Computed values

MoSi2 [I4/mmm], freestanding 1.36 nm (110) film, 6 atomic layers thick, [1-10] transport direction, T = 300 K; r2SCAN (remark: not checked against measurements); ballistic conductance per width (Fermi level shifted by -0.2 eV): 4.20 G₀/nm; ballistic conductance per width (Fermi level shifted by -0.1 eV): 4.04 G₀/nm; ballistic conductance per width (Fermi level shifted by +0.1 eV): 7.29 G₀/nm; ballistic conductance per width (Fermi level shifted by +0.2 eV): 8.40 G₀/nm
gas-phase reaction vtms → Si(CH2)(CH3)(CHCH2) + CH4, vtms: vinyltrimethylsilane, SiC5H12; transition-state theory on CCSD(T)//PBE0-D3(BJ) with Lindemann falloff (remark: the same calculation in ωB97M-V missed its lab check on main-group rates); log10 of the rate constant in s⁻¹ (300 °C, in 100 Pa of N2): -20.6
amorphous Al2O3 with 7.2 OH per nm², reaction [C2H5O]* + MoF6 → F* + [C2H5O]MoF5 at a full inhibitor layer of ethanol (bound by EtOH + OH* → C2H5O* + H2O; 5.4 per nm²), 1.11 nm² cell, gas at 10 Pa; transition-state theory on rev-vdW-DF2//r2SCAN+rVV10 (remark: not checked against measurements; a higher saddle may lie on the way; from a constrained structure, not a true saddle; one patch of a glass that a learned potential made; the slab has a lower form; with estimated vibrations); Arrhenius activation energy of the reaction from the adsorbed state (400 °C): 0.20 eV; log10 of the rate constant of the reaction from the adsorbed state in s⁻¹ (400 °C): 11.7; log10 of the reverse rate constant in s⁻¹ (400 °C): 3.2; log10 of the reaction probability per collision (400 °C): -4.8
wurtzite-structure AlN with 29.2% of its cation sites occupied by Sc, fully relaxed, one Al34Sc14N48 SQS, uniform switching through the layered hexagonal (P6_3/mmc) structure; r2SCAN (remark: not checked against measurements); switching barrier: 111.7 meV per formula unit; energy of the reversed state relative to the start, with the dopants left in place: 2.4 meV per formula unit
bare Cu(111), reaction Ru(dmbd)(CO)3 → Ru(CO)3* + dmbd* (Ru(dmbd)(CO)3 = tricarbonyl(2,3-dimethylbutadiene)ruthenium) at a full inhibitor layer of butylphosphonic acid (bound by BuPO3H2 → PC4H10O3* + ½ H2; 5.4 per nm²), less one molecule per cell,, 1.48 nm² cell, gas at 10 Pa; transition-state theory on r2SCAN+rVV10 (remark: not checked against measurements; a surface atom is drawn up, over an unknown barrier; from a constrained structure, not a true saddle; the final products' energy is unknown; the inhibitors move aside, over an unknown barrier; the reference layer relaxed to a lower form; with estimated vibrations); log10 of the net rate per site in s⁻¹, ignoring competing reactions (150 °C): -46.6; log10 of the net rate per site in s⁻¹, ignoring competing reactions (250 °C): -38.4; log10 of the net rate per site in s⁻¹, ignoring competing reactions (350 °C): -32.8
underdense amorphous InGaZnO4 of density 5.24 g/cm³, Zn atom (neighbours O at 1.91, 1.96, 2.00 and 2.29 Å; nearest metal Zn at 2.97 Å; 1.93 Å from the defect) at an O vacancy (charge +2; the missing O was bonded to 1 Ga and 2 Zn; nearest metals Zn at 1.9 Å, Zn at 2.0 Å, Ga at 2.2 Å, Zn at 3.3 Å and Ga at 3.5 Å); HSE06 on r2SCAN geometries (remark: such values missed their lab check; a learned potential made the glass); quadrupole coupling C_Q of ⁶⁷Zn: 22.4 MHz; field-gradient asymmetry η: 0.25
t-Hf0.5Zr0.5O2:Mg (P42/nmc) with 3.12% Mg on the cation sublattice and 1.56% charge-compensating V_O on the O sublattice, lattice-matched to the polar phase's (001) plane under +1% biaxial strain, own minimum-energy orientation, cation disorder from a single Zr16Hf15MgO63 SQS; r2SCAN+rVV10 (remark: the tetragonal cell is distorted, and is tetragonal only on average); density: 7.891 g/cm³; effective polar phonon frequency: 214 cm-1
the reaction Al(C2H5)3* + RuCl2(CO)3* → Al(C2H5)3Cl* + RuCl(CO)3* on Al-terminated RuAl(100); harmonic transition-state theory on RPBE//rev-vdW-DF2 (remark: only an estimate, as no saddle converged); log10 of the forward rate constant in s⁻¹ (200 °C, per site at unit coverages): 6.2; log10 of the forward rate constant in s⁻¹ (300 °C, per site at unit coverages): 7.2; log10 of the forward rate constant in s⁻¹ (400 °C, per site at unit coverages): 8.0
homogeneous gas reaction in which IrCl(CO)2 oxidatively adds SiH4 to afford IrH(SiH3)Cl(CO)2; CCSD(T)//ωB97X-D3(BJ) (remark: the same calculation in ωB97M-V missed its lab check on transition metals' reaction enthalpies); reaction enthalpy at 298 K: -110.3 kJ/mol
wz-AlN with Zr and compensating vacancies on 12.5% and 4.17% of the cation lattice sites, respectively, stress-free, Al40Zr6N48 SQS supercell, one configuration; r2SCAN (remark: the same calculation in r2SCAN+rVV10 missed its lab check); electromechanical coupling kt²: 13.8 %
multilayer MoSe2 with 4 layers in an AbA–CaC–BcB–CbC arrangement, site order: bottom to top, uppercase = anion; HSE06 on r2SCAN+rVV10 geometries (remark: not checked against measurements); share of the conduction band minimum on layer 1 from the bottom: 6 %; share of the conduction band minimum on layer 2 from the bottom: 24 %; share of the conduction band minimum on layer 3 from the bottom: 46 %; share of the conduction band minimum on layer 4 from the bottom: 24 %
planar-constrained hexagonal h-AlN with 27.1% of the cations replaced by Sc, stress-free, Al35Sc13N48 SQS supercell, one configuration; HSE06 on r2SCAN+rVV10 geometries (remark: not checked against measurements); energy relative to the wurtzite phase: 98.8 meV per formula unit
electron-impact ion-pair formation from gas-phase NiCl(NH2) giving Ni(NH2)⁺ and Cl⁻; PBE0-D3(BJ)//ωB97X-D3(BJ) (remark: not checked against measurements); thermochemical threshold energy at 0 K: 8.26 eV
an adatom of Mo on free-standing monolayer 2H-WS2; HSE06 (remark: the same atoms are lower as another defect; such sites, shapes and spins missed their lab check); net spin moment (charge +1): 5 μB; distance from the Mo atom to its nearest neighbour, S (charge +1): 2.57 Å; height of the Mo atom above the sheet's outer atomic plane (charge +1): 1.77 Å; Bader charge of the Mo atom (charge +1): 0.85 e; net spin moment (charge 0): 6 μB; distance from the Mo atom to its nearest neighbour, S (charge 0): 2.78 Å
tetragonal ZrO2:La,Ta (P42/nmc, 12.5% La and 12.5% Ta relative to all cations), stress-free, Zr24La4Ta4O64 SQS supercell, one configuration; PBEsol (remark: not checked against measurements); shortest edge of the pseudocubic cell: 5.146 Å; middle edge of the pseudocubic cell: 5.158 Å; longest edge of the pseudocubic cell: 5.212 Å
a bilayer of α-In2Se3-type In2S3 (fourfold side up) on α-In2Se3-type In2S3 (fourfold side down) in AbBcA BcAaB stacking, sites lettered from the bottom, anions in capitals; rev-vdW-DF2 (remark: not checked against measurements; sensitive to the choice of valence shells); interlayer spacing between the facing atomic planes: 2.854 Å
free-standing (010) slab of polar orthorhombic (Pca21) ZrO2 with 6 cation layers, polar axis along c, 1 O per surface replaced by 2 Cl each, per 27 Å² cell; r2SCAN+rVV10 (remark: not checked against measurements; the k-mesh can miss a band edge); ionisation energy (mean of both faces): 7.83 eV; electron affinity (mean of both faces): 4.61 eV; calculated band gap (counting any surface states): 3.2 eV
the gas-phase dissociative ionization e⁻ + Si(O)HMe → SiHMe⁺ + O + 2 e⁻; CCSD(T)//ωB97X-D3(BJ) (remark: not checked against measurements); thermochemical threshold energy at 0 K: 14.82 eV
solid Al(CH2SiMe3)3 (CH2SiMe3 has SMILES C[Si](C)(C)[CH2-]), molecular crystal, space group P-1, 2 formula units per primitive cell, hypothetical packing copied from the In analogue; PBE0-D4//rev-vdW-DF2 (remark: the same calculation in rev-vdW-DF2 missed its lab check on differences between like compounds); static sublimation energy (no vibrations): 114.7 kJ/mol; sublimation enthalpy at 298 K (estimated as the static energy minus 2RT): 109.7 kJ/mol; D4 dispersion part of the static sublimation energy: 136.0 kJ/mol
bare Mo(110), tricarbonyl(cycloheptatriene)molybdenum adsorbed, 1.12 nm² cell; optB88-vdW//r2SCAN+rVV10 (remark: not checked against measurements; the adsorbed molecule has a nearly broken bond); molecular adsorption energy (negative if bound): -4.95 eV
two-atom system of uncharged Ti and Sr in free space, collision: head-on, energy: CM frame, electronic state: lowest found; scalar-relativistic r2SCAN (remark: not checked against measurements); distance of closest approach (at 1000 eV): 0.566 Å; distance of closest approach (at 3000 eV): 0.3891 Å
wurtzite AlN with Ti on 2.08% of the cation sites and C on 2.08% of the anion sites, stress-free, one quasi-random Al47TiCN47 cell; r2SCAN+rVV10; mean Born effective charge of C (perpendicular to c): -2.15 e; mean Born effective charge of C (along c): -3.76 e
K3Hg11 [Immm], r2SCAN structure, axes a < b < c; PBEsol; ballistic conductance per area (across the (001) plane): 0.249 ×10¹⁵ S/m²; ballistic conductance per area (across the (100) plane): 0.278 ×10¹⁵ S/m²; ballistic conductance per area (across the (010) plane): 0.238 ×10¹⁵ S/m²; ballistic conductance per area (across the (110) plane): 0.273 ×10¹⁵ S/m²; ballistic conductance per area (across the (101) plane): 0.282 ×10¹⁵ S/m²; ballistic conductance per area (across the (011) plane): 0.252 ×10¹⁵ S/m²
amorphous InGaZn4O7 capped with amorphous Al2O3, O atom (bonded to 3 Al at 1.81 to 2.02 Å; 4.3 Å from the defect's centre; 5.2 Å into the amorphous Al2O3 from the interface) at an O vacancy (charge +2; 5.1 Å into the amorphous Al2O3 from the interface) in a stack; r2SCAN ΔSCF on HSE06 geometries (remark: atoms' shifts narrowly missed their lab check; one small model of the interface; includes a wider rearrangement of the stack); core-level O 1s binding-energy shift (relative to the same atom without the defect): 0.74 eV
methylated amorphous SiO2 (a model of SiOCH), with 2.8 Si-CH3 and 1.4 OH per nm², reaction O-H* + Ru(cymene)(chd) → O-Ru(cymene)(chd·H)* (Ru(cymene)(chd) = (1,3-cyclohexadiene)(p-cymene)ruthenium) at a full inhibitor layer of acetic acid (bound by AcOH + OH* → C2H3O2* + H2O; 0.7 per nm²), 1.45 nm² cell; HSE06-D3(BJ)//r2SCAN+rVV10 (remark: not checked against measurements; one patch of a glass that a learned potential made; the slab may have a lower form); reaction energy (from the separated reactants to the adsorbed products): -0.20 eV
amorphous WO3 with 4.1 OH per nm² (a model of tungsten's native oxide), reaction O-H* + SiMe2(NMe2)2 → O-SiMe2(NMe2)* + HNMe2 (with further changes of bonds; SiMe2(NMe2)2 = bis(dimethylamino)dimethylsilane), 1.46 nm² cell, gas at 10 Pa; transition-state theory on optB88-vdW//r2SCAN+rVV10 (remark: r2SCAN+rVV10 missed its lab check on sticking probabilities; a lower path may exist; one patch of a glass that a learned potential made; other bonds change too; the saddle may be that of another motion); log10 of the net rate per site in s⁻¹, ignoring competing reactions (150 °C): 4.3; log10 of the net rate per site in s⁻¹, ignoring competing reactions (250 °C): 4.3; log10 of the net rate per site in s⁻¹, ignoring competing reactions (350 °C): 4.2; log10 of the net rate per site in s⁻¹, ignoring competing reactions (450 °C): 4.2
Zn at an Ta site in a-Ta4N5, average over sites; r2SCAN (remark: not checked against measurements; a learned potential made the glass); substitution energy (against bulk Zn and bulk Ta): 1.82 eV
aqueous-phase deprotonation step [WO2Cl2(H2O)2] → [WO2Cl2(OH)(H2O)]⁻ + H⁺; ωB97M-V/C-PCM//B3LYP-D4 with no outer waters and a literature proton hydration energy (remark: the same calculation in ωB97M-V/SMD missed its lab check); pKa at 25 °C: -6.0
Ge(001)-(2×1):H, neutral P atom on Ge's site, cell cross-section 1.28 nm² parallel to the surface; r2SCAN+rVV10 (remark: this method missed its lab check); segregation energy from the ninth atomic layer to the sixth atomic layer (negative if favourable): -0.02 eV; segregation energy from the ninth atomic layer to the top atomic layer, with that site's H gone to the gas as ½ H2 (negative if favourable): -0.84 eV
gas-phase abstraction reaction of PtCl2(CO)2 with SiH3 to give PtCl(CO)2 and SiH3Cl; PW6B95-D3(BJ)//ωB97X-D3(BJ) (remark: the same calculation in ωB97M-V missed its lab check on transition metals' reaction enthalpies; strong spin-orbit coupling is left out); reaction enthalpy at 298 K: -135.6 kJ/mol
Sr-substituted m-phase Hf0.5Zr0.5O2 (P21/c) with a Sr cation fraction of 3.12% and a compensating O-vacancy fraction of 1.56%, lattice-matched to the polar phase's (001) plane under +3% biaxial strain, own minimum-energy orientation, cation disorder from a single Zr16Hf15SrO63 SQS; LDA (remark: not checked against measurements); shortest edge of the pseudocubic cell: 5.065 Å; middle edge of the pseudocubic cell: 5.153 Å; longest edge of the pseudocubic cell: 5.364 Å
Σ7 (321)[-111] symmetric tilt grain boundary in bcc W, 0 K tensile test along the boundary normal without Poisson contraction, 60-site bicrystal, smallest width 5.5 Å, boundary separation 13 Å, cutoff energy 520 eV, strain referenced to the pristine bicrystal length, tensile positive; r2SCAN; normal stress (at 0% strain): -0.3 GPa; normal stress (at 3% strain): 11.9 GPa; normal stress (at 6% strain): 21.6 GPa; normal stress (at 9% strain): 29.0 GPa; normal stress (at 10.5% strain): 31.8 GPa; normal stress (at 11.25% strain): 32.9 GPa